Computed values

1. Cu2Pd5NiMn4 (I4/mmm): GGA-PBEsol (remark: doubtful: the cell and its end members may not have kept one structure) enthalpy of mixing ΔH_mix from the P4/mmm end members Mn2Pd3Cu and Mn2Ni3Cu 20.24 meV atom⁻¹